amorphous HfO2 with 6.7 OH per 100 Å² of surface, reaction O-H* + Hf(NO3)4 → O-Hf(NO3)3* + HNO3, cell footprint 1.19 nm², gas pressure set to 10 Pa by transition-state theory on rev-vdW-DF2//r2SCAN+rVV10 (remark: this method missed its lab check on sticking probabilities; a lower, reacted state exists; one patch of a glass that a learned potential made) -> lg(r_net / s⁻¹) per site, competing pathways excluded, T = 150 °C 2.1, lg(r_net / s⁻¹) per site, competing pathways excluded, T = 250 °C 3.8, lg(r_net / s⁻¹) per site, competing pathways excluded, T = 350 °C 3.9, lg(r_net / s⁻¹) per site, competing pathways excluded, T = 450 °C 3.4
amorphous TiO2 with 4.1 OH per nm², reaction MoCl5 → MoCl4* + Cl* at a full inhibitor layer of (dimethylamino)trimethylsilane (bound by SiMe3(NMe2) + H* → SiC3H9* + C2H7N; 3.4 per nm²), less one molecule per cell,, 1.46 nm² cell, gas at 10 Pa by transition-state theory on r2SCAN+rVV10 (remark: not checked against measurements; a product has no bond to the surface, and might desorb; from a constrained structure, not a true saddle; one patch of a glass that a learned potential made; the product can fall back, so it assumes a further step that takes 1 s; with estimated vibrations) -> lg(r_net / s⁻¹) per site, competing pathways excluded, T = 250 °C -3.0, lg(r_net / s⁻¹) per site, competing pathways excluded, T = 400 °C -5.5, lg(r_net / s⁻¹) per site, competing pathways excluded, T = 550 °C -7.1
amorphous SiO2 with 4.1 OH per 100 Å² of surface, reaction C8H11O2Si* + H2 → C8H12O2Si + H* at a full inhibitor layer of trimethoxy(phenyl)silane (bound by SiPh(OMe)3 + H* → SiC8H11O2* + CH4O; 2.1 per nm²), cell footprint 1.45 nm², gas pressure set to 10 Pa by transition-state theory on HSE06-D3(BJ)//r2SCAN+rVV10 (remark: r2SCAN+rVV10 missed its lab check on layers' densities and losses; one patch of a glass that a learned potential made; the slab has a lower form) -> lg(r_net / s⁻¹) per site, competing pathways excluded, T = 150 °C -28.4, lg(r_net / s⁻¹) per site, competing pathways excluded, T = 250 °C -22.5, lg(r_net / s⁻¹) per site, competing pathways excluded, T = 350 °C -18.6, lg(r_net / s⁻¹) per site, competing pathways excluded, T = 450 °C -15.7
clean (110) surface of tungsten, reaction Hthd → thd* + H* (by O-H scission; Hthd = 2,2,6,6-tetramethyl-3,5-heptanedione (enol)), cell footprint 1.48 nm², gas pressure set to 10 Pa by transition-state theory on optB88-vdW//r2SCAN+rVV10 (remark: r2SCAN+rVV10 missed its lab check on sticking probabilities; with estimated vibrations) -> lg(r_net / s⁻¹) per site, competing pathways excluded, T = 150 °C 3.3, lg(r_net / s⁻¹) per site, competing pathways excluded, T = 250 °C 4.2, lg(r_net / s⁻¹) per site, competing pathways excluded, T = 350 °C 4.2, lg(r_net / s⁻¹) per site, competing pathways excluded, T = 450 °C 4.2
amorphous Al2O3 with 7.2 OH per 100 Å² of surface, reaction C3H9Si* + H2 → C3H10Si + H* at a full inhibitor layer of chlorotrimethylsilane (bound by SiMe3Cl + H* → SiC3H9* + HCl; 2.7 per nm²), cell footprint 1.11 nm², gas pressure set to 10 Pa by transition-state theory on r2SCAN+rVV10 (remark: this method missed its lab check on layers' densities and losses; one patch of a glass that a learned potential made; the slab has a lower form; with estimated vibrations) -> lg(r_net / s⁻¹) per site, competing pathways excluded, T = 150 °C -25.4, lg(r_net / s⁻¹) per site, competing pathways excluded, T = 250 °C -20.1, lg(r_net / s⁻¹) per site, competing pathways excluded, T = 350 °C -16.5, lg(r_net / s⁻¹) per site, competing pathways excluded, T = 450 °C -13.9
amorphous Si3N4 with surface densities of 4.3 NH2 and 4.3 NH per nm², reaction RuCpEt(CO)2 → Ru(C5H5)Et(CO)* + CO (RuCpEt(CO)2 = dicarbonyl(cyclopentadienyl)(ethyl)ruthenium) at a full inhibitor layer of acetylacetone (enol) (bound by Hacac + NH2* → C5H7O2* + NH3; 3.4 per nm²), less one molecule per cell,, cell footprint 1.16 nm², gas pressure set to 10 Pa by transition-state theory on rev-vdW-DF2//r2SCAN+rVV10 (remark: not checked against measurements; a higher saddle may lie on the way; its edge-sharing tetrahedra may be unusually reactive; no saddle was found; one patch of a glass that a learned potential made; the products lie above the transition state; the slab has a lower form; with estimated vibrations) -> lg(r_net / s⁻¹) per site, competing pathways excluded, T = 150 °C -30.4, lg(r_net / s⁻¹) per site, competing pathways excluded, T = 250 °C -25.0, lg(r_net / s⁻¹) per site, competing pathways excluded, T = 350 °C -21.4
clean (0001) surface of ruthenium, reaction Ti(NMe2)4 → C8H23N4Ti* + H* (by C-H scission; Ti(NMe2)4 = tetrakis(dimethylamido)titanium) at a full inhibitor layer of bis(dimethylamino)dimethylsilane (bound by SiMe2(NMe2)2 → SiC6H17N2* + ½ H2; 1.9 per nm²), less one molecule per cell,, cell footprint 1.57 nm², gas pressure set to 10 Pa by transition-state theory on r2SCAN+rVV10 (remark: not checked against measurements; assumes that the H is carried off; with estimated vibrations) -> lg(r_net / s⁻¹) per site, competing pathways excluded, T = 150 °C 2.1, lg(r_net / s⁻¹) per site, competing pathways excluded, T = 250 °C 0.4, lg(r_net / s⁻¹) per site, competing pathways excluded, T = 350 °C -0.8
amorphous Si2N2O with 1.7 NH2, 3.4 OH and 3.4 NH per nm², reaction O-H* + HfCl4 → O-HfCl3* + HCl, 1.18 nm² cell, gas at 10 Pa by transition-state theory on rev-vdW-DF2//r2SCAN+rVV10 (remark: this method missed its lab check on sticking probabilities; includes a surface proton's move; its edge-sharing tetrahedra may be unusually reactive; one patch of a glass that a learned potential made; the adsorbed by-product has given its proton to another atom; the saddle may be that of another motion; the slab has a lower form) -> lg(r_net / s⁻¹) per site, competing pathways excluded, T = 150 °C 1.4, lg(r_net / s⁻¹) per site, competing pathways excluded, T = 250 °C 3.6, lg(r_net / s⁻¹) per site, competing pathways excluded, T = 350 °C 3.7, lg(r_net / s⁻¹) per site, competing pathways excluded, T = 450 °C 3.2
clean (111) surface of copper, reaction Ru(EtCp)2 → Ru(EtCp)* + EtCp* (Ru(EtCp)2 = bis(ethylcyclopentadienyl)ruthenium), cell footprint 0.88 nm², gas pressure set to 10 Pa by transition-state theory on optB88-vdW//r2SCAN+rVV10 (remark: r2SCAN+rVV10 missed its lab check on sticking probabilities; crowded by its periodic images; from a constrained structure, not a true saddle; the product can fall back, so it assumes a further step that takes 1 s; with estimated vibrations) -> lg(r_net / s⁻¹) per site, competing pathways excluded, T = 150 °C -8.3, lg(r_net / s⁻¹) per site, competing pathways excluded, T = 250 °C -8.7, lg(r_net / s⁻¹) per site, competing pathways excluded, T = 350 °C -9.3, lg(r_net / s⁻¹) per site, competing pathways excluded, T = 450 °C -9.7
bare TiN(100) surface, reaction WF6 → WF5* + F* at a full inhibitor layer of acetylacetone (enol) (bound by Hacac → C5H7O2* + ½ H2; 3.4 per nm²), cell footprint 1.78 nm², gas pressure set to 10 Pa by transition-state theory on r2SCAN+rVV10 (remark: not checked against measurements; a product has no bond to the surface, and might desorb; each molecule is taken to wait as the bound ion; its electronic state is in doubt; the adsorbed precursor is ionized, so this holds only at about one per cell; the product can fall back, so it assumes a further step that takes 1 s; with estimated vibrations) -> lg(r_net / s⁻¹) per site, competing pathways excluded, T = 250 °C -8.5, lg(r_net / s⁻¹) per site, competing pathways excluded, T = 400 °C -8.5, lg(r_net / s⁻¹) per site, competing pathways excluded, T = 550 °C -9.3
model native oxide of Cu: Cu2O(100), bridging OH coverage 5.6 per nm², reaction OH* + AcOH → OAc* + H2O (AcOH = acetic acid), cell footprint 1.43 nm², gas pressure set to 10 Pa by transition-state theory on optB88-vdW//r2SCAN+rVV10 (remark: r2SCAN+rVV10 missed its lab check on sticking probabilities) -> lg(r_net / s⁻¹) per site, competing pathways excluded, T = 150 °C 3.7, lg(r_net / s⁻¹) per site, competing pathways excluded, T = 250 °C 3.0, lg(r_net / s⁻¹) per site, competing pathways excluded, T = 350 °C 2.4, lg(r_net / s⁻¹) per site, competing pathways excluded, T = 450 °C 2.0
amorphous Ta2O5 with 4.7 OH per nm², carrying the product of O-H* + Ru(EtCp)2 → O-Ru(EtCp)* + EtCpH, reaction Ru(EtCp)* + H2 → RuH* + EtCpH, 1.27 nm² cell, gas at 10 Pa by transition-state theory on ωB97M-V//r2SCAN+rVV10 (remark: not checked against measurements; a lower path may exist; a structure isn't fully relaxed; one patch of a glass that a learned potential made; other bonds change too; the adsorbed molecule has a nearly broken bond; the product can fall back, so it assumes a further step that takes 1 s; the saddle covers only part of the step; the slab has a lower form; with estimated vibrations) -> lg(r_net / s⁻¹) per site, competing pathways excluded, T = 150 °C -17.4, lg(r_net / s⁻¹) per site, competing pathways excluded, T = 250 °C -16.3, lg(r_net / s⁻¹) per site, competing pathways excluded, T = 350 °C -15.6, lg(r_net / s⁻¹) per site, competing pathways excluded, T = 450 °C -15.1
hydroxylated m-ZrO2(-111) with 4.5 bridging OH/nm², reaction MoCl5 → MoCl4* + Cl* at a full inhibitor layer of bis(dimethylamino)dimethylsilane (bound by SiMe2(NMe2)2 + H* → SiC4H12N* + C2H7N; 2.3 per nm²), less one molecule per cell,, cell footprint 1.33 nm², gas pressure set to 10 Pa by transition-state theory on ωB97M-V//r2SCAN+rVV10 (remark: not checked against measurements; from a constrained structure, not a true saddle; in the adsorbed product the ligand only bridges to the surface; other bonds change too; the product can fall back, so it assumes a further step that takes 1 s; with estimated vibrations) -> lg(r_net / s⁻¹) per site, competing pathways excluded, T = 250 °C -1.6, lg(r_net / s⁻¹) per site, competing pathways excluded, T = 400 °C -1.3, lg(r_net / s⁻¹) per site, competing pathways excluded, T = 550 °C -1.0
NiSi(010) (bare, space group Pnma, shortest axis b), reaction HfCl4 → HfCl3* + Cl* at a full inhibitor layer of (dimethylamino)trimethylsilane (bound by SiMe3(NMe2) → SiC5H14N* + ½ H2; 0.9 per nm²), cell footprint 1.13 nm², gas pressure set to 10 Pa by transition-state theory on rev-vdW-DF2//r2SCAN+rVV10 (remark: not checked against measurements; the product can fall back, so it assumes a further step that takes 1 s; the slab has a lower form; with estimated vibrations) -> lg(r_net / s⁻¹) per site, competing pathways excluded, T = 150 °C -0.8, lg(r_net / s⁻¹) per site, competing pathways excluded, T = 250 °C -1.6, lg(r_net / s⁻¹) per site, competing pathways excluded, T = 350 °C -3.4